- TbC3O6H3 [R3m], neutral point defect V_H, 26-atom cell, chemical potentials of the pure elements: DFT-PBEsol formation energy 2.08 eV